Compound	Symmetry	Method	Magnetization M [Bohr magnetons per atom]
PtXeF₆	P-1	r2SCAN+D4	0.00
Ta₄WReTe₂	P4mm	r2SCAN+rVV10	0.00